Simulation summary

HSE06 hybrid DFT predicts that V_O–H_i in hexagonal lanthana [P-3m1, No. 164] (charge -3, spin 1, on the O site with 4 La at a mean 2.39 Å, about C3v symmetry) (remark: not fully relaxed) has a spin population summed over all H atoms of 0.04 electrons, a spin population summed over all La atoms of 1.13 electrons and a spin population summed over all O atoms of 0.83 electrons.

PBEsol on HSE06 geometries gives H_i–O_i in cubic yttria [Ia-3, No. 206] (charge 0, spin 1/2, about C1 symmetry) (remark: this charge is never the stable one) a spin population summed over all H atoms of 0.00 electrons, a spin population summed over all O atoms of 0.99 electrons and a spin population summed over all Y atoms of 0.00 electrons.

PBEsol on HSE06 geometries predicts that S_O–H_i in monoclinic hafnia (charge 0, spin 1/2, on the O site with 3 Hf at a mean 2.08 Å, about C1 symmetry) (remark: this charge is never the stable one) has a spin population summed over all H atoms of 0.34 electrons, a spin population summed over all Hf atoms of 0.17 electrons, a spin population summed over all O atoms of 0.21 electrons and a spin population summed over all S atoms of 0.29 electrons.

PBEsol on HSE06 geometries predicts that Y_Zr–H_i in monoclinic zirconium dioxide (charge -1, spin 1/2, about C1 symmetry) (remark: this charge is never the stable one) has a spin population summed over all H atoms of 0.01 electrons, a spin population summed over all O atoms of 0.31 electrons, a spin population summed over all Y atoms of 0.00 electrons and a spin population summed over all Zr atoms of 0.68 electrons.

HSE06 hybrid DFT gives H_i–H_i in zircon (ZrSiO4) (charge +1, spin 1/2, about C1 symmetry) (remark: this charge is never the stable one) a spin population summed over all H atoms of 0.02 electrons, a spin population summed over all O atoms of 0.22 electrons, a spin population summed over all Si atoms of 0.02 electrons and a spin population summed over all Zr atoms of 0.74 electrons.